First-principles data

Calculations on CoSc2Ta3O6F12 (space group P-3) with r2SCAN+rVV10 yield a ΔE_f of -3.43 eV per atom.